Calculated properties

Formula, Space group, Method, Frequency of the most intense Raman mode [1/cm], % of total integrated Raman intensity in the dominant peak, Raman efficiency dS/dΩ of the most intense line [×10⁻⁹ per cm per sr], Total Raman scattering efficiency [×10⁻⁹ per cm per sr], Average high-frequency dielectric constant ε_∞
Bi3AsS6, Cmc21, r2SCAN+rVV10 and r2SCAN, 81, 14, 13000, 95000, 11.45